monoclinic Ba3Te2F2 (C2/m) by r2SCAN+rVV10 -> elastic modulus c46 0.7 GPa
Ba2Pd(OH)6 (P21/c) by r2SCAN -> effective mass of holes at 4° to the a-axis 20 m0, mh* (∥ b) 29 m0, hole mass 4° off the ab-plane normal 39 m0
Zr2TiNbN (P4/mmm) by r2SCAN -> N_4d(EF) of Zr in states/(eV·Zr atom) 0.53, N_3d(EF) of Ti in states/(eV·Ti atom) 0.53, N_4d(EF) of Nb in states/(eV·Nb atom) 0.94, N_2p(EF) of N in states/(eV·N atom) 0.021
cubic KAt (potassium astatide) (Fm-3m) by r2SCAN+rVV10 -> atomic volume 46 A^3/atom
trigonal ordered Cs1.5Rb0.5TlH3 (P-3m1) by r2SCAN+rVV10 -> per-atom electron population of the occupied Tl(6p) states 1.9, thallium 6p band centre (filled states only, valence band top at zero) -1.62 eV, per-atom electron population of the occupied H(1s) states 1.3, hydrogen 1s band centre (filled states only, valence band top at zero) -2.64 eV
orthorhombic TlMnAlF6 (Imma) by r2SCAN+U -> E_above_hull 0.0 meV/atom, ρ 5.07 g/cm3, DFT+SOC formation energy -3.148 eV/atom
monoclinic Li2Sb(CO3)(PO4) (P2_1/m) by r2SCAN -> computed lowest direct bandgap 4.71 eV, computed E_gap with SO coupling 4.64 eV
orthorhombic YSc2Cu (Pnma) by r2SCAN -> per-atom electron population of the occupied Y(4d) states 2.3, occupied Y 4d band centre relative to EF -1.26 eV, per-atom electron population of the occupied Sc(3d) states 1.8, occupied Sc 3d band centre relative to EF -1.03 eV, per-atom electron population of the occupied Cu(3d) states 9.6, occupied Cu 3d band centre relative to EF -3.48 eV
cubic Sn3Sb4 (P-43m) by r2SCAN+rVV10 shifted to the HSE06 gap -> direct optical absorption coefficient α at λ = 589 nm 53 per μm, theoretical maximum power conversion efficiency of a 0.5 μm thick solar cell from direct absorption 5.7 %
CaYCuAs2 (P63mc) by r2SCAN -> atomic volume 22 A^3/atom
cubic SrNi3Pd4O12 (Im-3) by r2SCAN+U -> E_f -1.0 eV/atom
tetragonal HfIrPd2 (P4/mmm) by r2SCAN -> elastic modulus c11 334 GPa, elastic modulus c12 192 GPa, elastic modulus c13 162 GPa, elastic modulus c33 333 GPa, elastic modulus c44 125 GPa, elastic modulus c66 135 GPa
Li3Nb4VO12 (P1) by r2SCAN+U -> E_f -2.8 eV/atom
SrPdAgGa2 (P4/nmm) by r2SCAN -> E_f -0.5 eV/atom
trigonal MgAuP (P3m1) by r2SCAN -> imaginary part of the interband dielectric function at 0.5 eV 0.00, imaginary part of the interband dielectric function at 0.75 eV 1.9, imaginary part of the interband dielectric function at 1 eV 12, imaginary part of the interband dielectric function at 1.25 eV 4.9, imaginary part of the interband dielectric function at 1.5 eV 2.9, imaginary part of the interband dielectric function at 2 eV 4.2
orthorhombic Y2FeIrO7 (Imma) by r2SCAN+U -> DOS(EF) 0.087 per eV per atom
K4SrBr6 (R-3c) by r2SCAN+rVV10 -> hole eff. mass (ab plane) 5.2 m0, m*h,∥c 30 m0
trigonal CsCaCrCl6 (P312) by r2SCAN+U+rVV10 -> computed VBM–CBM gap 3.0 eV
monoclinic MgZn2SeO6 (C2/c) by r2SCAN -> E(VB) − E(VB−1) 0.00 eV
trigonal MgPd2Al2 (P-3m1) by r2SCAN -> average Mg Bader charge 1.59 e, average Pd Bader charge -2.33 e, average Al Bader charge 1.53 e
trigonal Cs3Na2LaF9 (P-3m1) by r2SCAN -> Na-site Vzz -0.14 ×10²¹ V/m², EFG asymmetry (Na) 0.64, unsigned quadrupole coupling constant (QCC) of Na 0.350 MHz, highest Na NQR frequency 0.187 MHz, La-site Vzz -6.18 ×10²¹ V/m², EFG asymmetry (La) 0.33
cubic SrZn (Pm-3m) by r2SCAN -> average Sr Bader charge 1.23 e, average Zn Bader charge -1.23 e
hexagonal Y10RuAl3 (P6_3/mmc) by r2SCAN -> imaginary part of the interband dielectric function at 0.5 eV 63, imaginary part of the interband dielectric function at 0.75 eV 45, imaginary part of the interband dielectric function at 1 eV 37, imaginary part of the interband dielectric function at 1.25 eV 26, imaginary part of the interband dielectric function at 1.5 eV 24, imaginary part of the interband dielectric function at 2 eV 20
monoclinic ordered Ba1.5Ca0.5LaTe3 (C2/m) by r2SCAN+rVV10 -> unsigned quadrupole coupling constant (QCC) of La 6.03 MHz, highest La NQR frequency 1.29 MHz
monoclinic TlBiGeS3 (P2_1/m) by r2SCAN shifted to the HSE06 gap+SOC -> long-wavelength limit of the optical refractive index n∞ 3.57, optical permittivity ε_opt 12.7, refractive index at a wavelength of 589 nm 4.13, double refraction at long wavelengths 0.423, birefringence at 589 nm 0.460, direct absorption onset at α = 1 μm⁻¹ 1.17 eV
orthorhombic ScTiNi2H6 (Amm2) by r2SCAN -> unsigned quadrupole coupling constant (QCC) of Ti 8.35 MHz, highest Ti NQR frequency 1.74 MHz
monoclinic Li2Ni3TeO8 (C2/m) by r2SCAN+U shifted to the HSE06 gap -> computed optical absorption onset relative to Eg 0.27 eV, direct absorption onset at α = 10 μm⁻¹ 2.25 eV, direct optical absorption coefficient α at λ = 589 nm 3.7 per μm, theoretical maximum power conversion efficiency of a 0.5 μm thick solar cell from direct absorption 17.7 %
TlEuMo2O8 (P4/nnc) by r2SCAN -> site-resolved magnetic moment (Eu) 5.99 Bohr magnetons
orthorhombic LaMn5P3 (Cmcm) by r2SCAN -> E_f -0.7 eV/atom
triclinic C17H22N2O2 (P1) by HSE06 -> computed lowest direct bandgap 4.85 eV, computed E_gap with SO coupling 4.45 eV
monoclinic ordered Sr1.25Ca0.75Si (Pm) by r2SCAN -> Pugh ratio (K/G) 1.54, longitudinal acoustic velocity 4.71 km/s, transverse speed of sound 2.78 km/s, average acoustic velocity 3.08 km/s, Debye temperature 291 K, minimum phonon thermal conductivity 0.58 W/(m·K)
monoclinic LiPbInBr4 (P2_1/m) by r2SCAN+rVV10 -> E_above_hull 52 meV/atom, cohesive energy (E_coh) 3.01 eV/atom, ρ 5.10 g/cm3, DFT+SOC formation energy -1.068 eV/atom